First-principles data

r2SCAN+rVV10 run on SeTeTi (space group P-6m2) finished: DOS near EF (about ±0.2 eV) = 0.422 states/eV per atom
WC run on BaCu3Ga4 (space group P4/mmm) finished: DOS near EF (about ±0.2 eV) = 0.442 states/eV per atom
DFT (LDA) run on Co3NiSi4 (space group R3), +1.2% uniaxial deformation along [0001] finished: DOS near EF (about ±0.2 eV) = 0.385 states/eV per atom, E_strained − E_unstrained = 1.429 meV/atom, uniaxial stress σ (positive in tension) = 3.779 GPa
PW91 run on Ca2AuInO4 (space group P4/mmm) finished: DOS near EF (about ±0.2 eV) = 0.152 states/eV per atom